Calculated properties

compound, case, functional, remark, ¹¹⁵In quadrupole coupling C_Q (eQV_zz/h) [MHz]
amorphous InGaZnO4 of low density (5.53 g/cm³), "In atom (bonded to 6 O at 2.12 to 2.23 Å), defect-free, quenched sample 5", r2SCAN with semicore states, "such values missed their lab check, which had only other elements; a learned potential made the glass", 155